Computed values

formula; space group; theory; result
Er6Ni2Sn; Immm; r2SCAN; "ε″ (interband, 3 eV) 12; ε″ (interband, 5 eV) 6.0"
Y4Rh2Au; R-3m; r2SCAN; "ε″ (interband, 0.5 eV) 54; ε″ (interband, 0.75 eV) 37; ε″ (interband, 1 eV) 30; ε″ (interband, 1.25 eV) 21; ε″ (interband, 1.5 eV) 18; ε″ (interband, 2 eV) 13"
TaMnIrPt; Pmmm; r2SCAN; "ε″ (interband, 3 eV) 25; ε″ (interband, 5 eV) 11"
HfPt6Sb; P4/mmm; r2SCAN; "ε″ (interband, 3 eV) 22; ε″ (interband, 5 eV) 11"
Sr2AgAu4Ge3; P-4m2; r2SCAN; "ε″ (interband, 3 eV) 8.2; ε″ (interband, 5 eV) 5.9"
Ca2NiGa3; Cm; r2SCAN; "ε″ (interband, 3 eV) 12; ε″ (interband, 5 eV) 5.6"
Ti2V3Cr; R-3m; r2SCAN; "ε″ (interband, 3 eV) 18; ε″ (interband, 5 eV) 8.6"
Sr2NiAgSn4; Amm2; r2SCAN; "ε″ (interband, 0.5 eV) 53; ε″ (interband, 0.75 eV) 26; ε″ (interband, 1 eV) 17; ε″ (interband, 1.25 eV) 15; ε″ (interband, 1.5 eV) 15; ε″ (interband, 2 eV) 13"
TmNiGe3; Cmmm; r2SCAN; "ε″ (interband, 3 eV) 16; ε″ (interband, 5 eV) 11"
Pd3Cu3Al2; Pmmm; r2SCAN; "ε″ (interband, 0.5 eV) 98; ε″ (interband, 0.75 eV) 59; ε″ (interband, 1 eV) 41; ε″ (interband, 1.25 eV) 26; ε″ (interband, 1.5 eV) 21; ε″ (interband, 2 eV) 16"
Ba2Pd3CuGe4; P-4m2; r2SCAN; "ε″ (interband, 3 eV) 6.1; ε″ (interband, 5 eV) 6.8"
Rh5PtZn6; Cmmm; r2SCAN; "ε″ (interband, 0.5 eV) 32; ε″ (interband, 0.75 eV) 18; ε″ (interband, 1 eV) 15; ε″ (interband, 1.25 eV) 12; ε″ (interband, 1.5 eV) 11; ε″ (interband, 2 eV) 14"
SrAgBi; Pnma; r2SCAN+rVV10; "ε″ (interband, 3 eV) 17; ε″ (interband, 5 eV) 5.0"
NdTl; Pm-3m; r2SCAN; "ε″ (interband, 3 eV) 10; ε″ (interband, 5 eV) 10"
TmOs2; P63/mmc; r2SCAN; "ε″ (interband, 0.5 eV) 85; ε″ (interband, 0.75 eV) 60; ε″ (interband, 1 eV) 44; ε″ (interband, 1.25 eV) 33; ε″ (interband, 1.5 eV) 35; ε″ (interband, 2 eV) 33"
W2RhIr9; P4/mmm; r2SCAN; "ε″ (interband, 0.5 eV) 157; ε″ (interband, 0.75 eV) 76; ε″ (interband, 1 eV) 58; ε″ (interband, 1.25 eV) 61; ε″ (interband, 1.5 eV) 55; ε″ (interband, 2 eV) 42"